Simulation summary

## F6MgPdRb2 (No. 139)
r2SCAN+rVV10 results
energy relative to the most stable decomposition products: 61 meV/atom